First-principles data

Calculations on MoF6 adsorbed on a full inhibitor layer of bis(dimethylamino)dimethylsilane (bound by SiMe2(NMe2)2 + H* → SiC4H12N* + C2H7N; 2.1 per nm²) on amorphous SiO2 film surface with an areal OH density of 4.1/nm² (cell footprint 1.45 nm²) with HSE06-D3(BJ)//r2SCAN+rVV10 (remark: not checked against measurements; its electronic state is in doubt; one patch of a glass that a learned potential made; the slab has a lower form) yield a molecular adsorption energy, E(surface + molecule) − E(surface) − E(molecule) of -0.51 eV.